First-principles data

| crystal | system | theory | remark | result |
|---|---|---|---|---|
| AlN(0001) with H background coverage around the reaction site | reaction GaCH3(g) + NH2* → NH(GaH(CH3))* (insertion in a surface bond) at a surface Al atom, fractional H surface coverage 0.75, Al-H at a neighbouring site, slab supercell with 1.00 nm² surface area per side | r2SCAN+rVV10 | an electron probably moves on adsorption; the surface has already gained unpaired spins; the surface rearranged as it relaxed | ZPE correction to the activation barrier, relative to the adsorbed state -0.18 eV; zero-point vibrational energy (ZPVE) correction to the adsorption energy of the reactant before it reacts 0.11 eV |
| fluorinated α-Al2O3(0001) with 15.3 F/nm² | ligand transfer F* + AlCl3 → Cl* + AlFCl2, which hands Cl to a top Al atom (originally bonded to 3 O and 3 F), surface unit cell of 1.37 nm² | r2SCAN+rVV10 | - | ZPE correction to the activation energy from the adsorbed state -0.01 eV; difference in zero-point vibrational energy between the transition state and the separated reactants 0.01 eV; ΔZPE_ads (before reaction) 0.02 eV |
| amorphous SiO2 with 4.1 OH groups per square nanometer | reaction OH* + EtSH → SEt* + H2O (surface group's replacement), surface cell area 1.45 nm² | r2SCAN+rVV10 | one patch of a glass that a learned potential made | ZPE correction to the activation barrier, relative to the adsorbed state -0.07 eV; change in the transition-state energy on including ZPE, versus separated reactants -0.03 eV; zero-point vibrational energy (ZPVE) correction to the adsorption energy of the reactant before it reacts 0.04 eV; ZPE(separated products) − ZPE(separated reactants) -0.02 eV |
| Si(111), with one H on each top Si atom | etch step (*Si)SiCl3 + Cl2(g) → *SiCl + SiCl4(g) (Cl2 breaking the last Si-Si back bond), 1.15 nm² cell | r2SCAN+rVV10 | - | ZPE correction to the activation energy from the adsorbed state -0.02 eV; difference in zero-point vibrational energy between the transition state and the separated reactants 0.00 eV; ΔZPE_ads (before reaction) 0.02 eV; ZPVE correction to ΔE_rxn (separated products relative to separated reactants) 0.03 eV |